DFT results

GGA-PBEsol run on AlZn₂Y₄Mg (R3̄m) finished: second-order elastic constant C33 = 126.3 GPa, second-order elastic constant C44 = 26.83 GPa, Hill-averaged Poisson ratio = 0.276, longitudinal wave velocity of the polycrystalline aggregate = 4.577 km s⁻¹, transverse elastic wave velocity in the polycrystal = 2.547 km s⁻¹, Debye temperature ΘD from the average sound velocity = 296.0 K
HSE06 run on Au₄RuSc₅(101) (P4/mmm), 12.9 Å film finished: theoretical band gap = 0.00 eV
r2SCAN-L run on Al₅GaP₃As₃ (Pmm2), neutral missing P atom (VP) (site 2 of 3), 24-atom cell, from the pure elements (remark: doubtful: it includes the strain energy of another functional's geometry) finished: E_f = 4.41 eV
GW (G0W0 from HSE06) run on BaHBrCl (Pm) finished: theoretical band gap = 7.73 eV
r2SCAN+SOC run on Rh₆MgSiAs₃ (P6̄m2), Cd on the Mg site (CdMg), 16.7% Cd finished: near-Fermi-level density of states (DOS, window half-width ≈ 0.4 eV) = 0.436 states/eV per atom
HISS run on Pd4Pt4In (I4/mmm) finished: volume = 15.3 Å³ per atom
r²SCAN run on WC-type MoN (P-6m2) finished: near-Fermi-level density of states (DOS, window half-width ≈ 0.4 eV) = 0.555 states/eV per atom
HSEsol run on SnSi5CGe5 (Pmm2), neutral C-on-Sn antisite, 48-atom cell finished: near-Fermi-level density of states (DOS, window half-width ≈ 0.4 eV) = 0.046 states/eV per atom